Q: What does LDA give for Cd2ZnCuGe2O8 (Pm)?
A: The net moment is 0.07 μB/atom.